First-principles data

[DFT-r2SCAN] an extra In atom in amorphous LaAlO3, charge +1, mean over cells' lowest sites (remark: this method missed its lab check; a learned potential made the glass): separation of the indium atom from its closest neighbor = 2.15 Å